Calculated properties

At the level of a mean-field microkinetic model on rev-vdW-DF2 (worse than guessing on published processes), thermal ALD of MoSi2 on Si-terminated hexagonal MoSi2(10-11) from Mo(N(CH3)2)4, then SiCl4, then H2 (doses: 10 Pa for 2 s then 100 Pa for 10 s then 100 Pa for 10 s, with 5 s purges) (remark: this model missed its lab check; growth from the precursor alone may be false; the model has no sink for the precursor's carbon, so any that stays limits growth; saturation is unsure, as dense layers rebuild the surface; unlimited, CVD-like growth from an endless supply of gas, off the film's composition, with solid MoC favoured) shows a net Mo growth per cycle (100 °C) of 8.0 atoms/nm² and a net Si growth per cycle (100 °C) of 0.00 atoms/nm².
According to a mean-field microkinetic model on r2SCAN+rVV10//rev-vdW-DF2 (worse than guessing on published processes), thermal atomic layer deposition of Mo on Mo(111) using Mo((CH$_3$)$_3$CN)2(N(CH$_3$)$_2$)2 followed by Al(CH$_3$)$_3$ (doses: 10 Pa for 2 s then 100 Pa for 10 s, with 5 s purges) (remark: this model missed its lab check; the model has no sink for the precursor's carbon, so any that stays limits growth; no growth of Mo, with solid C favoured; that may be false, as this functional puts deposition too far uphill; the co-reactant alone keeps depositing its own metal) has a net Mo growth per cycle (400 °C) of 0.00 atoms/nm².
At the level of a mean-field microkinetic model on RPBE//rev-vdW-DF2 (worse than guessing on published processes), an AB-type thermal ALD process for Mo$_5$Si$_3$ on Si-terminated Mo$_5$Si$_3$(110) (A = Mo(N(CH$_3$)$_2$)4, B = SiH$_2$I$_2$) (doses: 10 Pa for 2 s then 100 Pa for 10 s, with 5 s purges) (remark: this model missed its lab check; growth from the precursor alone may be false; the model has no sink for the precursor's carbon, so any that stays limits growth; some by-products' volatility is assumed; no growth of Mo5Si3; that may be false, as this functional puts deposition too far uphill) shows a net Mo growth per cycle (100 °C) of 0.00 atoms/nm², a net Si growth per cycle (100 °C) of 0.00 atoms/nm², a net Mo growth per cycle (200 °C) of 0.00 atoms/nm², a net Si growth per cycle (200 °C) of 0.00 atoms/nm², a net Mo growth per cycle (300 °C) of 0.00 atoms/nm² and a net Si growth per cycle (300 °C) of 0.00 atoms/nm².